[hybrid DFT (HSE06)] CuPtSb in F-43m, (110) surface, 12.9 Å film: density of states within about 0.2 eV of the Fermi level = 0.362 states/eV per atom
[DFT-PBEsol] ZrTiTe3 in P21/m: density of states within about 0.2 eV of the Fermi level = 0.706 states/eV per atom, shear modulus (Hill average) = 32.48 GPa, Young's modulus (Hill average) = 81.02 GPa, Poisson's ratio (Hill average) = 0.247, longitudinal speed of sound in a polycrystal = 3.758 km/s, transverse speed of sound in a polycrystal = 2.178 km/s
[TASK] UOS in P4/nmm (remark: doubtful): density of states within about 0.2 eV of the Fermi level = 0.450 states/eV per atom, spin polarisation near the Fermi level = 99.83 %
[MS-PBEl] U2Pt2In in P4/mbm (remark: not the ground state): density of states within about 0.2 eV of the Fermi level = 2.238 states/eV per atom, spin polarisation near the Fermi level = 65.26 %, largest spin moment on one atom = 1.756 μB
[r2SCAN+D3(BJ)] Nb3VGa2C2(11-20) in P3m1, 4.6 Å film: density of states within about 0.2 eV of the Fermi level = 0.495 states/eV per atom
[DFT-PBEsol] PuSbTe(100) in P4/nmm, 6.4 Å film: density of states within about 0.2 eV of the Fermi level = 3.181 states/eV per atom, spin polarisation near the Fermi level = 80.26 %, largest spin moment on one atom = 4.959 μB
[r2SCAN+SOC] MoRh in P4/mmm: density of states within about 0.2 eV of the Fermi level = 0.499 states/eV per atom, mean Fermi velocity = 7.441 10⁵ m/s
[DFT (r2SCAN)] Pd2NiSn4 in R-3m, (11-20) surface, 10.5 Å film: density of states within about 0.2 eV of the Fermi level = 0.496 states/eV per atom
[DFT-PBEsol] RhAg2Zn5(100) in I4/mmm, 3.9 Å film (remark: doubtful): density of states within about 0.2 eV of the Fermi level = 0.334 states/eV per atom
[DFT-PBEsol] V11Ir(001) in Immm, 18.7 Å film: density of states within about 0.2 eV of the Fermi level = 1.192 states/eV per atom
[DFT-PBEsol] Ti3In, thin film exposing the (10-10) face, about 10 Å thick, with Bi for the outermost In: density of states within about 0.2 eV of the Fermi level = 1.268 states/eV per atom, spin polarisation near the Fermi level = 3.16 %, largest spin moment on one atom = 0.583 μB
[DFT (r2SCAN)] inverse Heusler Fe2CoAl(110), 8.0 Å film: density of states within about 0.2 eV of the Fermi level = 0.655 states/eV per atom, spin polarisation near the Fermi level = -43.33 %, largest spin moment on one atom = 2.925 μB
[hybrid DFT (HSE06)] Ni2AuIn(100) in I-4m2, 7.6 Å film: density of states within about 0.2 eV of the Fermi level = 0.455 states/eV per atom
[hybrid DFT (HSE06)] U2SbN2 in P-3m1, (11-20) surface, 7.6 Å film: density of states within about 0.2 eV of the Fermi level = 0.121 states/eV per atom, spin polarisation near the Fermi level = 35.34 %, largest spin moment on one atom = 1.431 μB
[r2SCAN+D3(BJ)-ATM] Y5HfN6(010) in C2/m, 10.1 Å film: density of states within about 0.2 eV of the Fermi level = 0.243 states/eV per atom
[hybrid DFT (HSE06)] YZn2Ga, (10-10) film, about 7 Å thick (on the ordered crystal's own axes), with La for the outermost Y: density of states within about 0.2 eV of the Fermi level = 0.381 states/eV per atom